Calculated properties

CaLuAgTe3 in No. 11 / an optimally tuned hybrid (PBE-based, with a spin-orbit correction) / computed lowest direct band gap minus fundamental band gap from the optimally tuned hybrid: 0.19 eV
BeF2 in I41/a / an optimally tuned hybrid (PBE-based) / computed lowest direct band gap minus fundamental band gap from the optimally tuned hybrid: 0.00 eV / tuned fraction of short-range exact exchange: 50.6 % / quadratic spread of the Wannier function used to tune the functional: 0.53 Å²
LiSc2TaO6 in No. 31 / an optimally tuned hybrid (PBE-based, with a spin-orbit correction) / computed lowest direct band gap minus fundamental band gap from the optimally tuned hybrid: 0.00 eV
BaYAuTe3 in No. 63 / an optimally tuned hybrid (PBE-based, with a spin-orbit correction) / computed lowest direct band gap minus fundamental band gap from the optimally tuned hybrid: 0.30 eV
LiLu2TaO6 in No. 31 / an optimally tuned hybrid (PBE-based, with a spin-orbit correction) / computed lowest direct band gap minus fundamental band gap from the optimally tuned hybrid: 0.00 eV
aragonite calcium carbonate / an optimally tuned hybrid (PBE-based) / computed lowest direct band gap minus fundamental band gap from the optimally tuned hybrid: 0.01 eV / tuned fraction of short-range exact exchange: 36.7 % / quadratic spread of the Wannier function used to tune the functional: 1.67 Å²
double perovskite LiLa2TaO6 / an optimally tuned hybrid (PBE-based, with a spin-orbit correction) / computed lowest direct band gap minus fundamental band gap from the optimally tuned hybrid: 0.00 eV
chalcopyrite LiGaTe2 in I-42d / an optimally tuned hybrid (PBE-based, with a spin-orbit correction) / computed lowest direct band gap minus fundamental band gap from the optimally tuned hybrid: 0.11 eV
ZrSnS3 in Pnma / an optimally tuned hybrid (PBE-based, with a spin-orbit correction) / computed lowest direct band gap minus fundamental band gap from the optimally tuned hybrid: 0.00 eV
MgTe in P42/mnm / an optimally tuned hybrid (PBE-based, with a spin-orbit correction) / computed lowest direct band gap minus fundamental band gap from the optimally tuned hybrid: 0.00 eV
α-cristobalite gallium(III) phosphate / an optimally tuned hybrid (PBE-based, with a spin-orbit correction) / computed lowest direct band gap minus fundamental band gap from the optimally tuned hybrid: 0.00 eV
KCN (potassium cyanide) in No. 160 / an optimally tuned hybrid (PBE-based) / computed lowest direct band gap minus fundamental band gap from the optimally tuned hybrid: 0.48 eV / tuned fraction of short-range exact exchange: 45.9 % / quadratic spread of the Wannier function used to tune the functional: 1.86 Å²
BaO (baria) in No. 216 / an optimally tuned hybrid (PBE-based, with a spin-orbit correction) / computed lowest direct band gap minus fundamental band gap from the optimally tuned hybrid: 1.34 eV
rutile magnesium difluoride / an optimally tuned hybrid (PBE-based) / computed lowest direct band gap minus fundamental band gap from the optimally tuned hybrid: 0.00 eV / tuned fraction of short-range exact exchange: 48.2 % / quadratic spread of the Wannier function used to tune the functional: 0.55 Å²
LiBC2O6 in C2 / an optimally tuned hybrid (PBE-based) / computed lowest direct band gap minus fundamental band gap from the optimally tuned hybrid: 0.34 eV / tuned fraction of short-range exact exchange: 38.0 % / quadratic spread of the Wannier function used to tune the functional: 1.22 Å²
anti-bixbyite triberyllium dinitride / an optimally tuned hybrid (PBE-based) / computed lowest direct band gap minus fundamental band gap from the optimally tuned hybrid: 0.00 eV / tuned fraction of short-range exact exchange: 29.2 % / quadratic spread of the Wannier function used to tune the functional: 1.22 Å²
Sn2ClF3 in P213 / an optimally tuned hybrid (PBE-based, with a spin-orbit correction) / computed lowest direct band gap minus fundamental band gap from the optimally tuned hybrid: 0.00 eV
SrPrCuSe3 in Pnma / an optimally tuned hybrid (PBE-based) (remark: 4f levels left out) / computed lowest direct band gap minus fundamental band gap from the optimally tuned hybrid: 0.00 eV / tuned fraction of short-range exact exchange: 36.5 % / quadratic spread of the Wannier function used to tune the functional: 2.71 Å²
LaBN2 in No. 2 / an optimally tuned hybrid (PBE-based, with a spin-orbit correction) / computed lowest direct band gap minus fundamental band gap from the optimally tuned hybrid: 0.21 eV
SrLa2Te4 in No. 122 / an optimally tuned hybrid (PBE-based, with a spin-orbit correction) / computed lowest direct band gap minus fundamental band gap from the optimally tuned hybrid: 0.00 eV
SrI2Br4 in No. 88 / an optimally tuned hybrid (PBE-based, with a spin-orbit correction) / computed lowest direct band gap minus fundamental band gap from the optimally tuned hybrid: 0.03 eV
RbPO3 (rubidium polyphosphate) in No. 19 / an optimally tuned hybrid (PBE-based, with a spin-orbit correction) / computed lowest direct band gap minus fundamental band gap from the optimally tuned hybrid: 0.00 eV
K5Ag6TbCu2F32 in No. 3 / an optimally tuned hybrid (PBE-based) (remark: 4f levels left out) / computed lowest direct band gap minus fundamental band gap from the optimally tuned hybrid: 0.00 eV / tuned fraction of short-range exact exchange: 35.8 % / quadratic spread of the Wannier function used to tune the functional: 0.54 Å²
chalcopyrite CGSe / an optimally tuned hybrid (PBE-based, with a spin-orbit correction) / computed lowest direct band gap minus fundamental band gap from the optimally tuned hybrid: 0.00 eV
orthorhombic ZnSnN2 in Pna21 / an optimally tuned hybrid (PBE-based, with a spin-orbit correction) / computed lowest direct band gap minus fundamental band gap from the optimally tuned hybrid: 0.00 eV
K2LiSb3O9 in No. 147 / an optimally tuned hybrid (PBE-based, with a spin-orbit correction) / computed lowest direct band gap minus fundamental band gap from the optimally tuned hybrid: 0.14 eV